DFT results

| compound | space group | theory | tellurium 5p occupation number per atom | normalized first moment of the occupied Te 5p projected density of states about EF [eV] |
|---|---|---|---|---|
| Sc₄RhTe | Pnma, no. 62 | r²SCAN | 4.6 | -4.49 |